compound & system & functional & remark & oxygen-17 quadrupolar coupling C_Q [MHz] \\
\hline
am-InGaZnO$_4$ & O atom (bonded to 2 In, 1 Ga and 1 Zn at 2.03 to 2.24 Å), defect-free, quenched sample 6 & LAK on r2SCAN geometries & such values missed their lab check; a learned potential made the glass & 4.08 \\